PBEsol+DMFT run on monoclinic La2Co7PtSi2 in C2/m finished: largest long-lived d-shell local moment in the paramagnetic state = 0.514 Bohr magnetons, highest instantaneous on-site magnetic moment of the d electrons = 1.507 Bohr magnetons, QP mass enhancement = 1.829
PBEsol+DMFT run on tetragonal HfMo2Ga2(1 0 0) surface in P4/mbm, thickness t = 10.3 Å finished: largest long-lived d-shell local moment in the paramagnetic state = 0.231 Bohr magnetons, highest instantaneous on-site magnetic moment of the d electrons = 1.844 Bohr magnetons, QP mass enhancement = 1.125
PBEsol+DMFT run on CoPt3 in Pmmm, (110) surface, 8.8 Å film finished: largest long-lived d-shell local moment in the paramagnetic state = 1.746 Bohr magnetons, highest instantaneous on-site magnetic moment of the d electrons = 1.996 Bohr magnetons
PBEsol+DMFT run on triclinic Ba6FeCoC8 in P-1 finished: largest long-lived d-shell local moment in the paramagnetic state = 1.157 Bohr magnetons, highest instantaneous on-site magnetic moment of the d electrons = 1.826 Bohr magnetons, QP mass enhancement = 2.530
PBEsol+DMFT run on Ti2VGe6 in C222, (001) surface, 6.7 Å film finished: largest long-lived d-shell local moment in the paramagnetic state = 0.586 Bohr magnetons, highest instantaneous on-site magnetic moment of the d electrons = 2.011 Bohr magnetons, QP mass enhancement = 1.252
PBEsol+DMFT run on trirutile Ta2VO6, Sn replacing vanadium, 1 of 4 replaced (remark: not the ground state) finished: largest long-lived d-shell local moment in the paramagnetic state = 2.905 Bohr magnetons, highest instantaneous on-site magnetic moment of the d electrons = 3.001 Bohr magnetons
PBEsol+DMFT run on Y3CoTe in P21/m finished: largest long-lived d-shell local moment in the paramagnetic state = 0.143 Bohr magnetons, highest instantaneous on-site magnetic moment of the d electrons = 1.443 Bohr magnetons, QP mass enhancement = 1.102
PBEsol+DMFT run on rhombohedral Hf2ZrNbN4(11-20) surface in R-3m, thickness t = 7.9 Å finished: largest long-lived d-shell local moment in the paramagnetic state = 0.205 Bohr magnetons, highest instantaneous on-site magnetic moment of the d electrons = 1.663 Bohr magnetons, QP mass enhancement = 1.058
PBEsol+DMFT run on ScNi2Ga in Fm-3m, (110) surface, 4.2 Å film finished: largest long-lived d-shell local moment in the paramagnetic state = 0.038 Bohr magnetons, highest instantaneous on-site magnetic moment of the d electrons = 0.983 Bohr magnetons, QP mass enhancement = 1.141
PBEsol+DMFT run on tetragonal Ti12CuNi3 in I4/mmm finished: largest long-lived d-shell local moment in the paramagnetic state = 0.180 Bohr magnetons, highest instantaneous on-site magnetic moment of the d electrons = 1.674 Bohr magnetons, QP mass enhancement = 1.232
PBEsol+DMFT run on full-Heusler MnCo2Si finished: largest long-lived d-shell local moment in the paramagnetic state = 3.272 Bohr magnetons, highest instantaneous on-site magnetic moment of the d electrons = 3.477 Bohr magnetons
PBEsol+DMFT run on cubic RhZnSn in F-43m finished: largest long-lived d-shell local moment in the paramagnetic state = 0.044 Bohr magnetons, highest instantaneous on-site magnetic moment of the d electrons = 1.070 Bohr magnetons
PBEsol+DMFT run on FeIrGa in P-62m, (10-10) surface, 4.1 Å film finished: largest long-lived d-shell local moment in the paramagnetic state = 2.493 Bohr magnetons, highest instantaneous on-site magnetic moment of the d electrons = 2.757 Bohr magnetons
PBEsol+DMFT run on orthorhombic Hf3Ti2C2N3 in Imm2 finished: largest long-lived d-shell local moment in the paramagnetic state = 0.098 Bohr magnetons, highest instantaneous on-site magnetic moment of the d electrons = 1.467 Bohr magnetons
PBEsol+DMFT run on rhombohedral Mn5Al8 finished: largest long-lived d-shell local moment in the paramagnetic state = 2.327 Bohr magnetons, highest instantaneous on-site magnetic moment of the d electrons = 2.857 Bohr magnetons
PBEsol+DMFT run on ZrCo4P2 in P42/mnm, (001) surface, 8.7 Å film finished: largest long-lived d-shell local moment in the paramagnetic state = 0.579 Bohr magnetons, highest instantaneous on-site magnetic moment of the d electrons = 1.510 Bohr magnetons, QP mass enhancement = 1.692
PBEsol+DMFT run on Heusler Co2MnGa in Fm-3m, Ni substituting for Ga, 25% Ni finished: largest long-lived d-shell local moment in the paramagnetic state = 3.162 Bohr magnetons, highest instantaneous on-site magnetic moment of the d electrons = 3.403 Bohr magnetons
PBEsol+DMFT run on monoclinic Sc2Ni3Ge2 in Cm finished: largest long-lived d-shell local moment in the paramagnetic state = 0.154 Bohr magnetons, highest instantaneous on-site magnetic moment of the d electrons = 0.996 Bohr magnetons, QP mass enhancement = 1.265
PBEsol+DMFT run on cubic Ni8N(1 1 1) surface in Fm-3m, thickness t = 12.3 Å finished: largest long-lived d-shell local moment in the paramagnetic state = 0.766 Bohr magnetons, highest instantaneous on-site magnetic moment of the d electrons = 1.069 Bohr magnetons, QP mass enhancement = 2.546
PBEsol+DMFT run on tetragonal YCoAl5 in P4/mmm, Fe replacing Co, 25% Fe substitution finished: largest long-lived d-shell local moment in the paramagnetic state = 0.180 Bohr magnetons, highest instantaneous on-site magnetic moment of the d electrons = 1.663 Bohr magnetons
PBEsol+DMFT run on tetragonal Fe4Co3Ni9 in P-4m2 finished: largest long-lived d-shell local moment in the paramagnetic state = 2.537 Bohr magnetons, highest instantaneous on-site magnetic moment of the d electrons = 2.749 Bohr magnetons
PBEsol+DMFT run on tetragonal WPt6Ni in P4/mmm finished: largest long-lived d-shell local moment in the paramagnetic state = 0.696 Bohr magnetons, highest instantaneous on-site magnetic moment of the d electrons = 1.042 Bohr magnetons
PBEsol+DMFT run on monoclinic Ti4CO5(1 0 0) surface in C2/m, thickness t = 12.2 Å finished: largest long-lived d-shell local moment in the paramagnetic state = 0.131 Bohr magnetons, highest instantaneous on-site magnetic moment of the d electrons = 1.388 Bohr magnetons, QP mass enhancement = 1.179
PBEsol+DMFT run on orthorhombic Cr5Al in Cmmm finished: largest long-lived d-shell local moment in the paramagnetic state = 1.258 Bohr magnetons, highest instantaneous on-site magnetic moment of the d electrons = 2.395 Bohr magnetons
PBEsol+DMFT run on triclinic Mg5CrSi6O18 in P-1, middle dopant–dopant configuration finished: largest long-lived d-shell local moment in the paramagnetic state = 3.880 Bohr magnetons, highest instantaneous on-site magnetic moment of the d electrons = 3.925 Bohr magnetons
PBEsol+DMFT run on CrMoB2 in Amm2 finished: largest long-lived d-shell local moment in the paramagnetic state = 0.305 Bohr magnetons, highest instantaneous on-site magnetic moment of the d electrons = 1.912 Bohr magnetons, QP mass enhancement = 1.240
PBEsol+DMFT run on tetragonal HfTiN2 in I4_1/amd finished: largest long-lived d-shell local moment in the paramagnetic state = 0.157 Bohr magnetons, highest instantaneous on-site magnetic moment of the d electrons = 1.464 Bohr magnetons, QP mass enhancement = 1.196
PBEsol+DMFT run on trigonal Ag2Cr2TiSe6(10-10) surface in P-31m, thickness t = 10.8 Å finished: largest long-lived d-shell local moment in the paramagnetic state = 3.158 Bohr magnetons, highest instantaneous on-site magnetic moment of the d electrons = 3.395 Bohr magnetons
PBEsol+DMFT run on rhombohedral IrRh2CoAl4(10-10) surface in R-3m, thickness t = 3.6 Å finished: largest long-lived d-shell local moment in the paramagnetic state = 1.609 Bohr magnetons, highest instantaneous on-site magnetic moment of the d electrons = 1.850 Bohr magnetons, QP mass enhancement = 3.156
PBEsol+DMFT run on triclinic H4MnPO5F in P-1, Fe replacing Mn, 1 of 4 replaced finished: largest long-lived d-shell local moment in the paramagnetic state = 4.872 Bohr magnetons, highest instantaneous on-site magnetic moment of the d electrons = 4.885 Bohr magnetons
PBEsol+DMFT run on cubic NiSbTe in P2_13 finished: largest long-lived d-shell local moment in the paramagnetic state = 0.095 Bohr magnetons, highest instantaneous on-site magnetic moment of the d electrons = 0.995 Bohr magnetons, QP mass enhancement = 1.214
PBEsol+DMFT run on Co4NiSi10 in I4/mmm, Mn substituting for Co (site 1 of 2), 25% Mn finished: largest long-lived d-shell local moment in the paramagnetic state = 1.703 Bohr magnetons, highest instantaneous on-site magnetic moment of the d electrons = 2.327 Bohr magnetons